Calculated properties

Task: estimate the rev-vdW-DF2//r2SCAN+rVV10 result for the etch step (*Si)2(*SiH)Si(OH) + HF(g) → (*Si)(*SiH)SiF(OH) + *SiH (HF breaking the Si-Si back bond) on hydrogen-passivated Si(100)-2×1 surface with one hydrogen atom on each dimer atom (cell area 1.18 nm²) (remark: not checked against measurements).
Answer: reactant adsorption energy (negative if bound) -0.51 eV and reaction energy ΔE$_r$ (product relative to isolated reactants) -0.68 eV